Calculated properties

| formula | symmetry | theory | magnetization M [μB per atom] |
|---|---|---|---|
| Ti$_2$In$_2$N (titanium indium nitride) | R$\bar{3}$m | r2SCAN | 0.00 |